With transition-state theory on PBEsol with r2SCAN+rVV10's prefactor, we obtain for an isolated Ir atom adsorbed at the B-type ledge of Ag(111) (triangular microfacet geometry) (remark: the same calculation in r2SCAN+rVV10 missed its lab check on barriers; the adatom is metastable, as it's lower once it enters or rearranges the surface; functionals disagree on its spin) a rate per path of hopping on the terrace (25 °C) of 2.3e+10 s⁻¹ and a rate per path of hopping on the terrace (100 °C) of 5e+10 s⁻¹.
With transition-state theory on PBEsol, we obtain for a single Hf adatom at an A step (with a square microfacet) of Ru(0001) (remark: the same calculation in r2SCAN+rVV10 missed its lab check on barriers) a rate per path of hopping on the terrace (25 °C) of 6.3e+06 s⁻¹, a rate per path of hopping on the terrace (100 °C) of 7.8e+07 s⁻¹, a rate per path of hopping on the terrace (250 °C) of 1.4e+09 s⁻¹ and a rate per path of hopping on the terrace (400 °C) of 6.8e+09 s⁻¹.
With transition-state theory on r2SCAN+rVV10, we obtain for an isolated Sn atom adsorbed at the B-type ledge of Cu(111) (triangular microfacet geometry) (remark: this method missed its lab check on barriers; only a scale, as the barrier is under 3 kT) a rate per path of hopping on the terrace (25 °C) of 2.1e+11 s⁻¹, a rate per path of hopping on the terrace (100 °C) of 3e+11 s⁻¹, a rate per path of hopping on the terrace (250 °C) of 4.4e+11 s⁻¹ and a rate per path of hopping on the terrace (400 °C) of 5.4e+11 s⁻¹.
Calculations on a single Co adatom at a close-packed step on vicinal Mo(110) with transition-state theory on RPBE with r2SCAN+rVV10's prefactor (remark: the same calculation in r2SCAN+rVV10 missed its lab check on barriers; functionals disagree on its spin) yield a rate per path of hopping on the terrace (25 °C) of 35000 s⁻¹, a rate per path of hopping on the terrace (100 °C) of 1.3e+06 s⁻¹, a rate per path of hopping on the terrace (250 °C) of 8.4e+07 s⁻¹ and a rate per path of hopping on the terrace (400 °C) of 8.3e+08 s⁻¹.
Calculations on a single Bi adatom at a B step (with a triangular microfacet) of Al(111) with transition-state theory on r2SCAN+rVV10 (remark: this method missed its lab check on barriers; only a scale, as the barrier is under 3 kT) yield a rate per path of hopping on the terrace (400 °C) of 9.1e+10 s⁻¹.